Simulation summary

Ba3Ag2Zn2 (Immm) was studied in r2SCAN, where its 400–700 nm absorption cross section per volume of a sphere in water in the small-particle limit equals 42 μm²/μm³ and its 700–1350 nm absorption cross section per volume of a sphere in water in the small-particle limit equals 5.8 μm²/μm³.
chromium nickel germanide (CrNi₉Ge₂) (P4/mmm) was studied in r2SCAN, where its bare plasma frequency ωpl equals 2.17 eV, its root mean square (RMS) electron velocity on the Fermi surface equals 1.76 ×10⁵ m/s, its product of electrical resistivity ρ and carrier mean free path λ equals 21.2 ×10⁻¹⁶ Ω m², its minimum unscreened plasma frequency equals 1.87 eV, its maximum plasma frequency equals 2.31 eV and its best-axis ρλ equals 18.7 ×10⁻¹⁶ Ω m².
the Ca-La-Ir-Ga compound CaLaIr₂Ga (Imm2) was studied in r2SCAN, where its absolute value of the nuclear quadrupole coupling constant of lanthanum equals 63.9 MHz, its highest NQR transition frequency for La equals 13.4 MHz, its electric field gradient Vzz at Ga equals 13.6 ×10²¹ V/m², its Ga-site field-gradient asymmetry parameter equals 0.40, its absolute value of the nuclear quadrupole coupling constant of gallium equals 56.4 MHz and its highest NQR transition frequency for Ga equals 28.9 MHz.
Within r2SCAN, the Co-Pt compound Co₂Pt (I4/mmm) is found to have an average interband ε₂ between 800 and 2500 nm of 47.